First-principles data

We ran r2SCAN on the recoil ejection of Cl from the surface of Si0.5Ge0.5(100)-(2×1):H surface (initially one H per dimer atom) with HCl added at a coverage of 3.3 nm⁻² (kick along the outward normal to the Cl atom, which has 1 Cl-Si bond to the surface and is outermost, 1.22 nm² cell at 0 K) and found that its pre-recoil Cl–Si bond distance between the kicked species and the surface is 2.05 angstrom and its Bader effective charge of the struck chlorine atom before momentum transfer is -0.73 e.